{"compound": "zircon-type ZrSiO4(110) on bcc Nb(110)", "method": "r2SCAN+rVV10", "remark": "this method missed its lab check", "bulk static dielectric constant of the film material along the film normal": 12.5, "bulk high-frequency dielectric constant of the film material along the film normal": 3.83}